Computed values

A magnesium–tantalum defect pair (Mg<sub>Hf</sub>–Ta<sub>Hf</sub>) in hafnia (HfO<sub>2</sub>) (Pca2<sub>1</sub>) was studied in DFT-HSE06 (remark: the host may rearrange around Mg_Hf–Ta_Hf(+2); a lower state of Mg_Hf–Ta_Hf(+2) may be missing), where its net magnetic moment of the defect with charge +2 equals 1 Bohr magnetons.